Calculated properties

With PBEsol, we obtain for BaSi2-type BaGe2 a net magnetic moment of 0.00 μB/atom.